DFT results

r²SCAN gives tetragonal NiPtZn2 in I4/mmm a reflectance (λ = 450 nm) of 55 %, a reflectance (λ = 550 nm) of 54 %, a reflectance (λ = 633 nm) of 59 % and a reflectance (λ = 650 nm) of 60 %.